First-principles data

- bare Ru(0001), reaction hexyne → C6H9* + H* (by C-H scission; hexyne = 3-hexyne), 1.01 nm² cell, gas at 10 Pa: transition-state theory on rev-vdW-DF2//r2SCAN+rVV10 (remark: this method missed its lab check on sticking probabilities) Arrhenius activation energy at 250 °C, relative to the adsorbed state 0.24 eV, log10 of the forward rate constant from the adsorbed state (s⁻¹) at 250 °C 10.8, base-10 logarithm of the reverse rate coefficient in s⁻¹ at 250 °C 7.3, log10 of the reaction probability at 250 °C 0.0
- SiOCH, modeled as methylated amorphous SiO₂ with 2.8 Si-CH₃ and 1.4 OH per nm², reaction OH* + HexSH → C6H13S* + H2O (HexSH = hexanethiol), surface cell area 1.45 nm², p = 10 Pa: transition-state theory on rev-vdW-DF2//r2SCAN+rVV10 (remark: this method missed its lab check on sticking probabilities; one patch of a glass that a learned potential made; the slab may have a lower form) Arrhenius activation energy at 250 °C, relative to the adsorbed state 1.58 eV, log10 of the forward rate constant from the adsorbed state (s⁻¹) at 250 °C -3.4, base-10 logarithm of the reverse rate coefficient in s⁻¹ at 250 °C 3.2, log10 of the reaction probability at 250 °C -14.3
- amorphous HfO₂ with 6.7 OH/nm², reaction O-H* + HfCl4 → O-HfCl3* + HCl at a full inhibitor layer of butylamine (bound by BuNH2 + OH* → C4H10N* + H2O; 4.2 per nm²), less one molecule per cell,, surface cell area 1.19 nm², p = 10 Pa: transition-state theory on rev-vdW-DF2//r2SCAN+rVV10 (remark: not checked against measurements; an unconfirmed saddle; one patch of a glass that a learned potential made; with estimated vibrations) Arrhenius activation energy at 250 °C, relative to the adsorbed state 0.99 eV, log10 of the forward rate constant from the adsorbed state (s⁻¹) at 250 °C 3.6, base-10 logarithm of the reverse rate coefficient in s⁻¹ at 250 °C 11.9, log10 of the reaction probability at 250 °C 0.0
- β-Si₃N₄(0001) slab carrying 6.0 OH and 6.0 NH surface groups per nm², reaction O-H* + HfCl4 → O-HfCl3* + HCl at a full inhibitor layer of (dimethylamino)trimethylsilane (bound by SiMe3(NMe2) + H* → SiC3H9* + C2H7N; 2.0 per nm²), less one molecule per cell,, surface cell area 1.50 nm², p = 10 Pa: transition-state theory on HSE06-D3(BJ)//r2SCAN+rVV10 (remark: not checked against measurements; from a constrained structure, not a true saddle; the slab has a lower form; with estimated vibrations) Arrhenius activation energy at 250 °C, relative to the adsorbed state 1.59 eV, log10 of the forward rate constant from the adsorbed state (s⁻¹) at 250 °C -2.2, log10 of the reaction probability at 250 °C -1.2
- clean W(110), reaction Hf(MeCp)2Me(OMe) → Hf(MeCp)2(OMe)* + Me* (Hf(MeCp)2Me(OMe) = methoxo(methyl)bis(methylcyclopentadienyl)hafnium) at a full inhibitor layer of (dimethylamino)trimethylsilane (bound by SiMe3(NMe2) → SiC5H14N* + ½ H2; 2.0 per nm²), less one molecule per cell,, surface cell area 1.48 nm², p = 10 Pa: transition-state theory on rev-vdW-DF2//r2SCAN+rVV10 (remark: not checked against measurements; from a constrained structure, not a true saddle; with estimated vibrations) Arrhenius activation energy at 250 °C, relative to the adsorbed state 0.35 eV, log10 of the forward rate constant from the adsorbed state (s⁻¹) at 250 °C 9.7, base-10 logarithm of the reverse rate coefficient in s⁻¹ at 250 °C 8.5, log₁₀ of the forward reaction rate per surface site (s⁻¹) at 250 °C, back reaction ignored 4.1
- amorphous Al₂O₃ with 7.2 OH/nm², reaction O-H* + Ru(EtCp)2 → O-Ru(EtCp)* + EtCpH (Ru(EtCp)2 = bis(ethylcyclopentadienyl)ruthenium) at a full inhibitor layer of acetylacetone (enol) (bound by Hacac + OH* → C5H7O2* + H2O; 3.6 per nm²), less one molecule per cell,, surface cell area 1.11 nm², p = 10 Pa: transition-state theory on HSE06-D3(BJ)//r2SCAN+rVV10 (remark: not checked against measurements; an unconfirmed saddle; one patch of a glass that a learned potential made; the slab has a lower form; with estimated vibrations) Arrhenius activation energy at 250 °C, relative to the adsorbed state 3.12 eV, log10 of the forward rate constant from the adsorbed state (s⁻¹) at 250 °C -18.2, base-10 logarithm of the reverse rate coefficient in s⁻¹ at 250 °C 11.0, log10 of the reaction probability at 250 °C -30.2
- bare TiN(100), reaction [C4H9O3P]H* + RuCp2 → [C4H9O3P]Ru(C5H5)* + CpH (RuCp2 = bis(cyclopentadienyl)ruthenium) at a full inhibitor layer of butylphosphonic acid (bound by BuPO3H2 → PC4H10O3* + ½ H2; 5.6 per nm²), less one molecule per cell,, 1.78 nm² cell, gas at 10 Pa: transition-state theory on optB88-vdW//r2SCAN+rVV10 (remark: not checked against measurements; with estimated vibrations) Arrhenius activation energy at 250 °C, relative to the adsorbed state 2.69 eV, log10 of the forward rate constant from the adsorbed state (s⁻¹) at 250 °C -13.2, base-10 logarithm of the reverse rate coefficient in s⁻¹ at 250 °C 12.4, log10 of the reaction probability at 250 °C -22.5